B(OH)<sub>2</sub>-OSi(OH)<sub>3</sub> + HF<sub>2</sub>⁻ reaction in water (B–O cleavage, borosilicate glass cluster model), 6 further explicit waters, etchant at 1 mol/L, associative path by ωB97M-V/SMD//B3LYP-D4 (remark: this method missed its lab check) => electronic energy of the exit-channel complex relative to the separated-reactant asymptote -48.6 kJ mol⁻¹
first transition state in the aqueous cleavage of the Ge-Si bond of GeH(SiH3)2-SiH3 (a cluster model of SiGe) by F⁻ with NH4⁺, 3 further explicit waters, etchant at 1 mol/L, its parts already together, direct path with no adduct; at this point: Ge-F forms, Ge-O forms and Ge-Si breaks by ωB97M-V/SMD//B3LYP-D4 => IAO net charge q(Ge) of the central atom 0.50 e, IAO-derived partial atomic charge on the Si being displaced -0.27 e